First-principles data

calcite-type InBO3 (R-3c), +2% uniaxial strain along [1-100]
functional: GLLB-SC
harmonic average of the effective mass of holes over crystal directions: 1.765 m_e

C$_{10}$H$_{4}$N$_{2}$S$_{2}$ (P2$_{1}$/c), +3% biaxial strain in the (010) plane, other dimensions held
functional: rVV10
harmonic average of the effective mass of holes over crystal directions: 2.922 m_e

Ba$_{3}$ZnP$_{2}$O (P4/mmm)
functional: DFT (r2SCAN)
harmonic average of the effective mass of holes over crystal directions: 0.384 m_e

CdSiCl6 (R-3)
functional: DFT (r2SCAN)
harmonic average of the effective mass of holes over crystal directions: 1.849 m_e
modulus of rigidity (Hill average): 18.67 GPa
Hill-averaged Young's modulus: 47.34 GPa
elastic constant C$_{11}$: 53.33 GPa
elastic constant C$_{12}$: 16.22 GPa